Simulation summary

| Compound | Method | Remark | Result |
|---|---|---|---|
| one Cu atom on free-standing 1H-MoS₂ single layer with one column of S (upper and lower) substituted by O | r²SCAN+rVV10 | this method missed its lab check | energy at the penetration transition state, referenced to the free atom 2.23 eV; E_f of the penetration transition state (μ_Cu = bulk Cu) 6.37 eV; energy change from an adatom on the pristine sheet to the transition state for crossing the sheet 4.01 eV |
| one Ta atom on free-standing monolayer h-BN with a single N vacancy | RPBE on r²SCAN+rVV10 geometries | the same calculation in r2SCAN+rVV10 missed its lab check | energy at the penetration transition state, referenced to the free atom -2.18 eV; energy change from an adatom on the pristine sheet to the transition state for crossing the sheet -2.08 eV |
| one F atom on free-standing graphene with a six-atom hole (one ring) whose 6 rim atoms each carry one H | HSE06-D3(BJ) on r²SCAN+rVV10 geometries | r2SCAN+rVV10 missed the one such barrier measured; the top is no saddle, but the path's highest minimum; partly strain, at r2SCAN+rVV10's lattice constant | ETS for permeation (relative to the free atom) -2.46 eV; energy relative to ½ F2 (at the transition state for passing through) -1.71 eV |
| Co single atom + 21.8° 5/7 tilt GB (N-N bonds) in free-standing h-BN monolayer | HSE06+rVV10 on r²SCAN+rVV10 geometries | the same calculation in r2SCAN+rVV10 missed its lab check; the highest hop lies on one face, not in the crossing | energy at the penetration transition state, referenced to the free atom 1.14 eV; energy change from an adatom on the pristine sheet to the transition state for crossing the sheet 1.40 eV |